Calculated properties

| Compound | Case | Functional | Remark | log10 θ_mol,eq (fractional, non-reactive) at 400 °C |
|---|---|---|---|---|
| TiN(100) (clean surface) | MoCl5 adsorbed on a full inhibitor layer of octylphosphonic acid (bound by OctPO3H2 → PC8H18O3* + ½ H2; 5.0 per nm²), less one molecule per cell,, 1.78 nm² surface unit cell, gas-phase pressure of 10 Pa | transition-state theory on rev-vdW-DF2//r2SCAN+rVV10 | not checked against measurements; each molecule is taken to wait as the bound ion; the adsorbed precursor is ionized, so this holds only at about one per cell; with estimated vibrations | -4.5 |